Simulation summary

DFT (r2SCAN) run on amorphous Ga-Zn-O with Ga:Zn = 1:1, O atom (bonded to 2 Ga and 1 Zn at 1.84 to 1.95 Å), sample 6, generated by quenching, no defect introduced (remark: such values missed their lab check; a learned potential made the glass) finished: quadrupole coupling C_Q of ¹⁷O = 4.44 MHz, field-gradient asymmetry η = 0.27
DFT (r2SCAN) run on corundum (aluminum oxide), scandium replacing aluminum, spin-polarized, total moment 0 μB at charge state 0 and 1 μB at charge state -1 (remark: such energies were too low in their lab check) finished: vertical photoionization energy (electron release from charge -1) = 1.37 eV, vertical emission energy if radiative (hole capture at charge -1) = 5.78 eV
DD-PBE0 on HSE06 geometries run on gallium phosphide, pair made of magnesium replacing gallium and zinc replacing gallium, charge -1, spin 1/2, about Cs symmetry, nucleus: Ga with 4 P at 2.32 to 2.37 Å, 2.32 Å from the atom with the most spin, mean of 2 alike (remark: probably depends on the cell's size; the isotropic part lacks core polarization) finished: isotropic ⁶⁹Ga hyperfine coupling a = -34.5 MHz, axial ⁶⁹Ga hyperfine coupling b (A∥ = a + 2b) = -0.94 MHz
r2SCAN+rVV10 run on 4H-SiC(11-20) with hydrogen surface termination, reaction NH3(g) + H* → NH2* + H2(g) (exchange with a surface group; the two bonds swap partners) at a surface Si atom, cell area 1.07 nm² finished: zero-point correction to the activation barrier (from the adsorbed state) = -0.07 eV, zero-point correction to the transition-state energy (relative to the separated reactants) = -0.05 eV, zero-point correction to the adsorption energy before reaction = 0.02 eV, zero-point correction to the reaction energy (from the separated reactants to the separated products) = -0.19 eV
G0W0@ωB97X-D3(BJ)//ωB97X-D3(BJ) run on gaseous As(OH)2, name: dihydroxoarsenic (remark: not checked against measurements) finished: binding energy of occupied level 1 (counted from the highest, with levels of like energy grouped) = 7.9 eV, binding energy of occupied level 2 (counted from the highest, with levels of like energy grouped) = 11.5 eV, binding energy of occupied level 3 (counted from the highest, with levels of like energy grouped) = 11.9 eV, binding energy of occupied level 4 (counted from the highest, with levels of like energy grouped) = 12.0 eV, binding energy of occupied level 5 (counted from the highest, with levels of like energy grouped) = 12.7 eV, binding energy of occupied level 6 (counted from the highest, with levels of like energy grouped) = 13.3 eV
HSE06 on r2SCAN+rVV10 geometries run on polar orthorhombic (Pca21) Hf0.5Zr0.5O2 with Er on 6.25% of the cation sites and compensating vacancies on 1.56% of the O sites, (001) film at 0% biaxial strain, one quasi-random Hf15Zr15Er2O63 cell, uniform polarization reversal with the polar and spacer layers swapping roles (remark: 4f levels left out) finished: calculated band gap (at the transition state) = 5.25 eV
ωB97M-V with measured sublimation enthalpies and rev-vdW-DF2's formation energy of the solid run on the reaction MoBr4(g) + 4 SiH3Cl(g) → MoSi2(s) + SiBr4(g) + SiCl4(g) + 6 H2(g) (remark: this method missed its lab check) finished: reaction enthalpy at 298 K = -5.15 eV
DFT (r2SCAN) run on amorphous In-Ga oxide (In:Ga = 1:5), O atom (bonded to 3 Ga; 3.79 Å from the defect) at interstitial H (charge -1; as H on metal; nearest metals Ga at 1.5 Å, Ga at 2.7 Å, Ga at 2.9 Å, In at 3.2 Å and Ga at 3.3 Å) (remark: such values missed their lab check; a learned potential made the glass; usually not the lowest form at this charge; includes a lasting rearrangement of the glass) finished: quadrupole coupling C_Q of ¹⁷O = 7.13 MHz, field-gradient asymmetry η = 0.14
r2SCAN+rVV10 run on Ta2O5 in the amorphous state, one Kr atom, at one cell's bottleneck, in a ring of 6 Ta and 6 O atoms, centred 1.27 Å from the nearest atom of the undisturbed glass, closest contact Kr to O 2.65 Å (remark: a learned potential made the glass; bonds of the glass change) finished: length of the hop over the barrier = 4.6 Å, largest net move of an atom of the glass in the hop over the barrier = 1.3 Å, barrier of that single hop from its shallower side (at coarser settings) = 0.02 eV, barrier of that single hop from its deeper side (at coarser settings) = 3.05 eV
ωB97X-D3(BJ) run on the product complex of the gas-phase ligand exchange TaH2(CH3O)3 + SiH4 → TaH3(CH3O)2 + SiH3OCH3, singlet finished: Si-O distance (bond that the reaction forms) = 1.69 Å, Si-O Mayer bond order (bond that the reaction forms) = 0.90
optB88-vdW//rev-vdW-DF2 run on WF6 adsorbed on the Cl-precovered (6.4 nm⁻²), Si-terminated (112) surface of tetragonal WSi2, supercell area of 1.24 nm² (remark: the same calculation in rev-vdW-DF2 missed its lab check on clean surfaces; the surface itself rearranges; the layer has a lower arrangement that the search missed; may include a further rebuilding of the surface) finished: adsorption energy (negative if bound) = -0.43 eV
r2SCAN+rVV10 run on clean (110) surface of Ta, reaction AlCl3 → AlCl2* + Cl* (dissociative adsorption), 1.23 nm² supercell (remark: not checked against measurements) finished: reaction energy (from the separated reactants to the product, at the best site found) = -3.68 eV
DD-PBE0 on HSE06 geometries run on zircon-type ZrSiO4, pair made of nitrogen replacing oxygen and nitrogen replacing oxygen, charge -1, spin 1/2, about C1 symmetry, nucleus: O with 1 Si at 1.63 Å and 2 Zr at 2.13 to 2.26 Å, 2.81 Å from the atom with the most spin (remark: this charge is never the stable one) finished: isotropic ¹⁷O hyperfine coupling a = -3.46 MHz, axial ¹⁷O hyperfine coupling b (A∥ = a + 2b) = -2.74 MHz, net spin on the atom (in its Voronoi cell) = 0.014 electrons
r2SCAN+rVV10 run on polar orthorhombic (Pca21) ZrO2 with Y on 6.25% of the cation sites and H on 3.12% of the anion sites, stress-free, one quasi-random Zr30Y2O62H2 cell, uniform polarization reversal with oxygen crossing the cation planes, through Pbcm (remark: this method missed its lab check; real films switch at far lower fields) finished: intrinsic coercive field from the path's steepest slope (forward) = 13.2 MV/cm, intrinsic coercive field from the path's steepest slope (backward) = 13.3 MV/cm
r2SCAN+rVV10 on rescaled r2SCAN geometries run on molybdenum mononitride (Pnma), oxygen at an interstitial site, energetically most favorable site, O dislodges N and takes its place, 6 Mo and 4 N around O, host N moved off regular sites, for H2O decomposing to dissolved O and free H2 (remark: not checked against measurements; the defect's cell may have distorted, which slightly raises its energy; the lowest interstitial has a host atom off its site, which may take a high barrier to reach; in the undisturbed crystal it would dissolve less, bind to vacancies much more strongly and perhaps move faster) finished: solution energy (without zero-point energy) = 3.32 eV, solution energy (with zero-point energy from r2SCAN) = 3.09 eV
optB88-vdW on rev-vdW-DF2 geometries run on (111) face of bare aluminum, ordered monolayer of the amine C12H27N (R-NH2 → RNH2*, R = dodecyl), 3.63 molecules per square nanometre, with 1 in the computational cell (remark: this kind of calculation missed its lab check; such changes were mostly too negative; noisy by about 0.05 eV; a thicker slab binds a little more weakly) finished: change in work function on coating = -2.37 eV
rev-vdW-DF2 run on solid Pd(C11H21N2)2 (C11H21N2 has SMILES CC(=CC(C)=NC(C)C)[N-]C(C)C), crystalline molecular solid, P-1 symmetry, primitive-cell Z = 2 finished: mean Pd-N bond length = 2.052 Å, shortest intermolecular H-H contact = 2.19 Å, shortest intermolecular C-H contact = 2.80 Å, shortest intermolecular C-C contact = 3.59 Å
harmonic transition-state theory on optB88-vdW//rev-vdW-DF2 run on CuCl* → Cu* + Cl* on θ-CuAl2(001) terminated by Al, Cu-precovered at 5.5 per nm², supercell area of 1.46 nm² (remark: the same calculation in rev-vdW-DF2 missed its lab check on clean surfaces' barriers; an adsorbed state may be short-lived; the layer has a lower arrangement that the search missed; the surface itself rearranges; the layer rearranges into a lower form than its reference; a lower path, on which other bonds change too, may exist) finished: log10 of the forward rate constant in s⁻¹ (200 °C) = 10.1, log10 of the forward rate constant in s⁻¹ (300 °C) = 10.5, log10 of the forward rate constant in s⁻¹ (400 °C) = 10.8
LAK on r2SCAN geometries run on amorphous In-Zn oxide (In:Zn = 1:3), O atom (neighbours Zn at 1.95 Å (which has 4 O), Zn at 1.97 Å (4 O), Zn at 1.97 Å (4 O), Zn at 2.05 Å (6 O); 3.33 Å from the defect) at interstitial H (charge -1; as H on metal; nearest metals Zn at 1.6 Å, Zn at 1.9 Å, In at 2.2 Å, Zn at 3.0 Å and Zn at 3.1 Å) (remark: such values missed their lab check; a learned potential made the glass; usually not the lowest form at this charge) finished: quadrupole coupling C_Q of ¹⁷O = -2.98 MHz, field-gradient asymmetry η = 0.86
r2SCAN+rVV10 run on AlN(10-10) with 1 ML NH2 atop surface Al and 1 ML H atop surface N (one per site), band of the wag of NH2 bonded to Al (mixed with the rock of NH2 bonded to Al; the higher in wavenumber of 2 such; one mode per cell) at the reacting site after the step N-H* + HfCl4 → N-HfCl3* + HCl, 0.9 nm² surface cell (remark: noisy force constants; the product may have lower forms) finished: share of the named motion in the band = 60 %
B3LYP-D4/C-PCM run on third transition state in the aqueous oxidation of the Si-Si bond of SiHF2-SiH3 (a cluster model of silicon) by H2O2 with F⁻, 3 further explicit waters, etchant at 1 mol/L, its parts already together, multistep oxidation; at this point: Si-O forms, Si-Si breaks, O-O breaks and 3 H transfers finished: Si-Si distance (bond to the leaving group) = 2.465 Å, magnitude of the imaginary frequency = 347 cm-1
DFT (r2SCAN) run on ZrO2 (polar orthorhombic, No. 29) doped with La and W on 6.25% and 3.12% of the cation sites respectively, at zero stress, one Zr29La2WO64 SQS realization, spatially uniform switching, roles of polar and spacer layers exchanged (remark: not checked against measurements) finished: switching barrier = 27.3 meV per formula unit, energy of the reversed state relative to the start, with the dopants left in place = 4.1 meV per formula unit, spontaneous polarization (half the charge switched along c) = 46.9 μC/cm²
rev-vdW-DF2 run on Re_5 cluster on low-cristobalite SiO2(101) with 4.9 single silanol groups per square nanometre, putative global minimum, unreacted with the surface (remark: the same calculation in r2SCAN+rVV10 missed its lab check; may include a change of the surface itself; rests on an intact structure that is metastable against reacting with the surface) finished: binding energy per atom against isolated adatoms (positive if bound) = 3.91 eV, energy to detach one atom as an isolated adatom = 4.98 eV, energy per atom relative to the bulk metal = 3.91 eV, binding energy per atom against free atoms (positive if bound) = 4.17 eV, energy to split into adsorbed clusters of 3 and 2 atoms = 5.90 eV
hybrid DFT (HSE06) run on monoclinic hafnia, pair made of tungsten replacing hafnium and a hafnium vacancy, charge -1, spin 1/2, about C1 symmetry, nucleus: Hf with 7 O at 2.05 to 2.26 Å, 3.63 Å from the atom with the most spin (remark: this charge is never the stable one) finished: net spin on the atom (in its Voronoi cell) = 0.000 electrons